Calculated properties

PbCuOSe [P4/nmm, No. 129] was studied in r2SCAN, for the best-conducting or the mean polarisation, where its lowest plasmon energy for the most conductive or the average polarisation equals 1.48 eV.
Within r2SCAN, for the best-conducting or the mean polarisation, CuPb2 [P42/mnm, No. 136] (remark: above a zero of ε1 at 1.36 eV that is too damped to count) is found to have a lowest plasmon energy for the most conductive or the average polarisation of 9.95 eV.
SrPd2Al2 [I4/mmm, No. 139] was studied in r2SCAN, for the best-conducting or the mean polarisation (remark: above a zero of ε1 at 4.27 eV that is too damped to count), where its lowest plasmon energy for the most conductive or the average polarisation equals 12.86 eV.
Within r2SCAN+rVV10, for the best-conducting or the mean polarisation, K2AgAu2 [Imm2, No. 44] (remark: above a zero of ε1 at 1.10 eV that is too damped to count) is found to have a lowest plasmon energy for the most conductive or the average polarisation of 6.27 eV.
AsTe3 [R-3m] was studied in r2SCAN+rVV10, for the best-conducting or the mean polarisation, where its lowest plasmon energy for the most conductive or the average polarisation equals 5.81 eV.
Y5Ge2Te2 [Cmce, No. 64] was studied in r2SCAN, for the best-conducting or the mean polarisation (remark: above a zero of ε1 at 0.43 eV that is too damped to count), where its lowest plasmon energy for the most conductive or the average polarisation equals 15.58 eV.
Ca3YO4 [I4/mmm, No. 139] (wavelength: 633, thickness: 10) was studied in PBEsol, for the best-conducting or the mean polarisation, where its lowest plasmon energy for the most conductive or the average polarisation equals 2.19 eV.
Li2Cu5S5 [R-3m, No. 166] was studied in r2SCAN, for the best-conducting or the mean polarisation, where its lowest plasmon energy for the most conductive or the average polarisation equals 1.72 eV.
Sc3Si5 [Fdd2, No. 43] was studied in r2SCAN, for the best-conducting or the mean polarisation (remark: above a zero of ε1 at 0.75 eV that is too damped to count), where its lowest plasmon energy for the most conductive or the average polarisation equals 17.24 eV.
Zr2TiS3Cl3 [Pmmn, No. 59] (wavelength: 633, thickness: 10) was studied in r2SCAN+rVV10, for the best-conducting or the mean polarisation, where its lowest plasmon energy for the most conductive or the average polarisation equals 2.14 eV.
PtTe4 [R-3m, No. 166] was studied in r2SCAN+rVV10, for the best-conducting or the mean polarisation, where its lowest plasmon energy for the most conductive or the average polarisation equals 6.34 eV.
defect pyrochlore CsW2O6 was studied in r2SCAN, for the best-conducting or the mean polarisation (remark: above a zero of ε1 at 0.50 eV that is too damped to count), where its lowest plasmon energy for the most conductive or the average polarisation equals 5.68 eV.
Ca2Sc4SiS5 [P2/m, No. 10] was studied in r2SCAN, for the best-conducting or the mean polarisation (remark: above a zero of ε1 at 1.37 eV that is too damped to count), where its lowest plasmon energy for the most conductive or the average polarisation equals 17.73 eV.
Y2Au6Cd [I4/mmm] (wavelength: 633, thickness: 10) was studied in r2SCAN, for the best-conducting or the mean polarisation (remark: above a zero of ε1 at 3.37 eV that is too damped to count), where its lowest plasmon energy for the most conductive or the average polarisation equals 10.67 eV.
Within r2SCAN+rVV10, for the best-conducting or the mean polarisation, Li2Ca2N [R-3m] is found to have a lowest plasmon energy for the most conductive or the average polarisation of 2.39 eV.
Within r2SCAN+rVV10, for the best-conducting or the mean polarisation, Ba3La2Ge2Se4 [R3m, No. 160] (remark: above a zero of ε1 at 0.83 eV that is too damped to count) is found to have a lowest plasmon energy for the most conductive or the average polarisation of 11.51 eV.